First-principles data

Formula  Space group  System  Method  Remark  Result  experiment
CdNd4S5F4  P4/nmm  -  r²SCANh  -  density 5.99 g/cm3  -
defect chalcopyrite Ga2HgS4  -  -  G₀W₀@r²SCAN  -  computed QP gap at the G0W0 level 3.04 eV  band gap = 2.84 eV (defect chalcopyrite, 298 K)
GdP  Fm-3m  -  r2SCAN  -  density 6.60 g/cm3; E_hull (compound itself excluded from the hull) -377 meV per atom; cohesive energy E_c 5.49 eV/atom; density of states at the Fermi energy 0.08 per eV per atom  density = 6.668 g/cm³ (X-ray)
Sc5AuCu4O10  C2/m  -  HSE06  -  density 5.34 g/cm3; E_hull (compound itself excluded from the hull) 36 meV per atom  -
La2BaO2F4  P-3m1  -  r²SCAN+rVV10  -  self-trapping energy E_ST of a hole 0.71 eV; single-particle level of the hole polaron measured from the VBM 2.25 eV; energy barrier for small-polaron hopping of holes 0.14 eV  -
TcBa2LiO6  Fm-3m  -  r²SCAN+rVV10  -  magnetic moment per atom 0.00 μ_B/atom  -
F–Si–Si–H dimers at +0.5% strain  -  -  PBE  -  E_strain + E_steric 0.13 eV per dimer; ionization potential (IP) 5.48 eV  -
Bi2LiTe4(0001)  R-3m  -  r2SCAN  -  surface energy σ 0.07 J/m2  -
MoS2: monolayer MoS2 with 1 C and 1 H added, and 3 S removed, structure 7f2543  -  -  r2SCAN  -  energy change from the start -0.38 eV  -
Pd3La7  P63mc  H at an interstitial site  r2SCAN  -  E_b of one added H atom 0.85 eV; excess volume of the cell with one added H atom over the pristine cell 6.1 Å^3; change in total magnetic moment of the cell on adding one H atom 0.00 μB  -
antiperovskite PbCa3O(100)  -  -  r2SCAN  may be polar  surface energy σ 1.03 J/m2  -
UO2Cl2  Pnma  -  HSE06  -  computed bandgap energy 3.43 eV  -
bulk Si with 1 C, 1 O and 1 H added (charge state −1, configuration 943667)  -  -  Ours   (PBEsol)  -  energy change from the start -0.33 eV  -
InFeCuO4  Cm  -  r²SCAN+U  -  computed E_g (direct) 0.83 eV  -
RhSiP  Pmn21  -  r2SCAN  -  density 5.99 g/cm3; E_hull (compound itself excluded from the hull) 123 meV per atom; cohesive energy E_c 5.07 eV/atom; density of states at the Fermi energy 0.18 per eV per atom  -
B19 CdAu(001)  -  -  PBE  -  workfunction 4.41 eV  -
V8H9  Fm-3m  -  the learned potential PET-OMATPES, at its own relaxed structure and not DFT's  -  volume after relaxation with a machine learning potential 7.78 A^3/atom; E_f (MLIP energies, MLIP-relaxed geometries) -0.148 eV/atom; ΔE_MLIP vs. competing phases (all phases MLIP-relaxed) 72 meV per atom  -
AlYCaO4  I4mm  -  r2SCAN  -  density 4.67 g/cm3; E_hull (compound itself excluded from the hull) 16 meV per atom; cohesive energy E_c 6.53 eV/atom  -
Pr3Au6Sn5  Pmmn  -  r2SCAN  -  formation energy -0.66 eV/atom  -
BAs grown in a hydrogen ambient (10^0 bar, 825 °C, anion share 0) with Si at a doping level of 10^16.7 cm⁻³ and given a post-growth anneal at 600 °C  -  -  Ours   (r²SCAN)  in holes, at the solubility limit  log10 of the doping limit in cm⁻³ 18.97  -
MgCs3Cl5  I4/mcm  -  r2SCAN  -  average volume per atom 35.4 A^3/atom  -
ordered Cs0.5Li1.5Pt3  P-62m  -  PBE  -  average volume per atom 20.2 A^3/atom  -
ordered Hg0.5Zn0.5  R-3m  -  r²SCAN+rVV10  -  formation energy 0.11 eV/atom  -
U2NiC2  I4/mmm  -  r2SCAN  -  average volume per atom 14.6 A^3/atom  -